Simulation summary

compound, symmetry, system, theory, remark, result
PbFCl-type BaFI, -, "(100) face, 4.6 Å thick film", BLYP, doubtful: it includes the strain energy of another functional's geometry, surface energy 0.0 J/m2
yttrium fluoride, "P-3c1, No. 165", "(0001) face, 10.4 Å thick film", DFT-LDA, -, electron affinity 1.9 eV
Ca₃Pt₂In₃, "P-62m, No. 189", "(10-10) face, 19.1 Å thick film", r²SCAN+SOC, -, work function 2.9 eV
Ba₂CuGa₇, "Cmm2, No. 35", "silicon on the gallium site (SiGa) (site 1 of 5), 1 of 21 replaced", DFT (PBEsol), doubtful, density of states within about 0.4 eV of the Fermi level 0.334 states/eV per atom